First-principles data

At the ωB97M-V/SMD//B3LYP-D4 with no outer waters level, aqueous [HfBr(OH)3(H2O)2] (distorted octahedral, singlet) shows a Wiberg bond order from Hf to Br of 0.59, a lowest Wiberg bond order from Hf to hydroxide of 0.84, a highest Wiberg bond order from Hf to hydroxide of 0.89, a lowest Wiberg bond order from Hf to water of 0.30 and a highest Wiberg bond order from Hf to water of 0.31.